VRu2Zn [No. 225], (110) slab, 6.3 Å thick / DFT (r2SCAN) / average nearest-neighbor distance 2.480 Å / z_max − z_min of the slab's atomic positions 4.970 Å / shortest interatomic distance 2.421 Å
SrCuTaS4 [No. 11], (010) slab, 8.3 Å thick / DFT (r2SCAN) / average nearest-neighbor distance 2.387 Å / z_max − z_min of the slab's atomic positions 7.876 Å / shortest interatomic distance 2.281 Å